Simulation summary

Q: What does r2SCAN+D3(BJ) give for an Au6Sn2Bi(001) slab [No. 15] (3.5 Å thick film) (remark: doubtful: it includes the strain energy of another functional's geometry)?
A: The surface formation energy is 0.84 J/m^2.

Q: What does LDA give for a Ta2NbVN4(11-20) slab [No. 187] (4.3 Å thick film) (remark: doubtful: it includes the strain energy of another functional's geometry)?
A: The surface formation energy is 3.64 J/m^2.

Q: What does r2SCAN+SOC give for the (001) surface of ScPdSi [Pnma] (14.9 Å film)?
A: The surface formation energy is 1.89 J/m^2.

Task: estimate the PET-OMat-S (machine-learned potential) result for a Ti6GeSi2(10-10) slab [No. 189] (5.9 Å thick film).
Answer: surface formation energy 2.16 J/m^2

Task: estimate the HSE result for the (100) surface of In4AlSb5 [I-4m2] (9.1 Å film).
Answer: surface formation energy 0.44 J/m^2

Q: What does MS-PBEl give for the (110) surface of PaO2 [Fm-3m] (9.5 Å film) (remark: doubtful: it includes the strain energy of another functional's geometry)?
A: The surface formation energy is 1.27 J/m^2.

Task: estimate the SevenNet-l3i5 (machine-learned potential) result for a wolframite-type MgMoO4(110) slab (3.6 Å thick film).
Answer: surface formation energy 0.46 J/m^2

Q: What does r²SCAN give for the (11-20) surface of HgGa4Sb4Te [R3m] (8.7 Å film)?
A: The surface formation energy is 0.43 J/m^2.

Q: What does PET-MAD-S 1.6 (machine-learned potential) give for an YAu2(001) slab [No. 139] (4.5 Å thick film)?
A: The surface formation energy is 1.15 J/m^2.

Task: estimate the MEAM (force field) result for the (11-20) surface of NiCu5 [P-3m1] (7.5 Å film).
Answer: surface formation energy 1.48 J/m^2

Task: estimate the PET-MAD-S 1.6 (machine-learned potential) result for the (10-10) surface of Y4Zn3Al [R-3m] (4.3 Å film).
Answer: surface formation energy 1.23 J/m^2

Q: What does r2SCAN+SOC give for a ZrAg5(110) slab [No. 123] (8.3 Å thick film) (remark: doubtful: it includes the strain energy of another functional's geometry)?
A: The surface formation energy is 1.20 J/m^2.

Q: What does PET-OMat-S (machine-learned potential) give for the (100) surface of Sc2Pd2Ge [C2/c] (8.5 Å film)?
A: The surface formation energy is 1.35 J/m^2.

Task: estimate the r2SCAN+D4 result for the (010) surface of Cs2Cd2OSe2 [C2/m] (4.3 Å film).
Answer: surface formation energy 0.39 J/m^2

Task: estimate the HISS result for a Ba4SbTe2Br(100) slab [No. 139] (10.3 Å thick film) (remark: doubtful: it includes the strain energy of another functional's geometry).
Answer: surface formation energy 0.28 J/m^2

Q: What does r2SCAN+SOC give for the (010) surface of LaY5As6 [C2/m] (12.3 Å film) (remark: doubtful: it includes the strain energy of another functional's geometry)?
A: The surface formation energy is 1.47 J/m^2.

Q: What does SevenNet-0 (machine-learned potential) give for a Ru3Ni(11-20) slab [No. 187] (4.0 Å thick film)?
A: The surface formation energy is 2.89 J/m^2.

Q: What does WC give for an Y3Zn2Ga(110) slab [No. 123] (5.0 Å thick film) (remark: doubtful: it includes the strain energy of another functional's geometry)?
A: The surface formation energy is 1.37 J/m^2.

Task: estimate the r²SCAN result for a Zr2Nb2C3(11-20) slab [No. 166] (6.4 Å thick film).
Answer: surface formation energy 2.82 J/m^2

Task: estimate the HSE result for a Cd3Hg2SeTe4(100) slab [No. 44] (4.6 Å thick film).
Answer: surface formation energy 0.15 J/m^2

Task: estimate the MACE-MPA-0 (machine-learned potential) result for a MnBiS2Cl(010) slab [No. 62] (3.8 Å thick film) (remark: not the ground state).
Answer: surface formation energy 0.20 J/m^2

Q: What does HSE give for a RbLiBr2(100) slab [No. 71] (4.3 Å thick film)?
A: The surface formation energy is 0.13 J/m^2.

Q: What does r²SCAN give for a β-USi2(11-20) slab (6.0 Å thick film) (remark: doubtful: it includes the strain energy of another functional's geometry)?
A: The surface formation energy is 1.06 J/m^2.

Task: estimate the r2SCAN+SOC result for an Ir2ZnAl(110) slab [No. 225] (8.5 Å thick film).
Answer: surface formation energy 2.28 J/m^2

Task: estimate the GGA-PBEsol result for an In3Ga2PSb4(100) slab [No. 44] (8.8 Å thick film).
Answer: surface formation energy 0.44 J/m^2

Q: What does GGA-PBEsol give for a Hf2NiCu3Al2(11-20) slab [No. 156] (6.2 Å thick film)?
A: The surface formation energy is 2.11 J/m^2.

Task: estimate the GGA-PBEsol result for a Co2Ni(110) slab [No. 139] (3.4 Å thick film).
Answer: surface formation energy 2.81 J/m^2

Q: What does MEAM (force field) give for the (101) surface of MnFe2Co3 [P4/mmm] (10.7 Å film)?
A: The surface formation energy is 2.36 J/m^2.

Q: What does LDA give for a TiPo(10-10) slab [No. 194] (9.7 Å thick film)?
A: The surface formation energy is 0.79 J/m^2.

Task: estimate the rMS-RPBEl result for a Pt7Sn3(100) slab [No. 12] (15.2 Å thick film) (remark: doubtful: it includes the strain energy of another functional's geometry).
Answer: surface formation energy 0.89 J/m^2

Task: estimate the r2SCAN+rVV10 result for the (101) surface of TiBi2 [I4/mcm] (11.2 Å film) (remark: doubtful: it includes the strain energy of another functional's geometry).
Answer: surface formation energy 0.89 J/m^2

Q: What does r²SCAN give for a BaZnCl4(001) slab [No. 60] (6.8 Å thick film)?
A: The surface formation energy is 0.19 J/m^2.